DFT results

Within RPBE on r²SCAN+rVV10 geometries, one In atom on free-standing pristine monolayer 1T-ZrS2 (remark: the same calculation in r2SCAN+rVV10 missed its lab check) is found to have a depth of the deepest binding site below the free-atom energy (positive if bound) of 1.99 eV. The complex of an interstitial C atom and a substitutional F_Cu defect in cubic Cu in Fm3̄m (108-site supercell, 2.61 Å apart, sharing no host neighbours, C beside 5 Cu) was studied in r2SCAN (remark: not checked against measurements), where its binding energy (positive for attraction) equals 0.071 eV. Within rev-vdW-DF2 on r²SCAN+rVV10 geometries, one Zn atom on free-standing monolayer 1T-SnS2 with two S vacancies, one in each face and as close as they can be (remark: the same calculation in r2SCAN+rVV10 missed its lab check) is found to have a depth of the deepest binding site below the free-atom energy (positive if bound) of 0.57 eV, an energy of the transition state for crossing the sheet, with the free atom as zero of 0.11 eV, an energy of the lowest-energy site referenced to the adatom on the pristine sheet of 0.30 eV and an energy difference between the penetration transition state and an adatom on the pristine sheet, positive if the transition state is higher of 0.99 eV. Within r²SCAN+rVV10, one Mo atom on a free-standing octahedral (1T) ZrS₂ monolayer missing one S atom from the upper face and a nearest S atom from the lower face (remark: this method missed its lab check; includes a lasting relaxation of the sheet; the empty opening is metastable) is found to have a depth of the deepest binding site below the free-atom energy (positive if bound) of 3.89 eV, an energy at the most stable site relative to bulk Mo of 2.10 eV and an energy of the lowest-energy site referenced to the adatom on the pristine sheet of -0.33 eV.